DFT results

Within SevenNet-0 (machine-learned potential), CoRu₈ (I4/mmm) is found to have an E_f of 0.06 eV atom⁻¹.
AuSbO₂ (R3̄m) was studied in r²SCAN+D3(BJ), where its E_f equals -0.06 eV atom⁻¹.
Within r²SCAN, MnNi2 (Cm) is found to have an E_f of -0.15 eV atom⁻¹.
NbRu5CuAl5 (I-4m2) was studied in r²SCAN+rVV10, where its E_f equals -0.67 eV atom⁻¹.
Hf₃Ta₃GeSi₂ (P6̄2m) was studied in DFT-LDA, where its E_f equals -0.57 eV atom⁻¹.
Within r²SCAN, Nb2Mn3Al (Cmmm) is found to have an E_f of -0.10 eV atom⁻¹.
Within r²SCAN, WAlO₄ (Immm) is found to have an E_f of -2.59 eV atom⁻¹.
Al₄NP₂Sb (Pm) was studied in r²SCAN, where its E_f equals -0.49 eV atom⁻¹.
RhPt₅Ru₄ (P4/mmm) was studied in MACE-MPA-0 (machine-learned potential), where its E_f equals 0.05 eV atom⁻¹.
Within r²SCAN+SOC, MgTiPd₄ (Cmmm) is found to have an E_f of -0.55 eV atom⁻¹.
HfInSe₂ (R3̄m) was studied in mBEEF, where its E_f equals -0.96 eV atom⁻¹.
Sc₃WN₄ (P2/c) was studied in PET-OMat-S (machine-learned potential), where its E_f equals -1.57 eV atom⁻¹.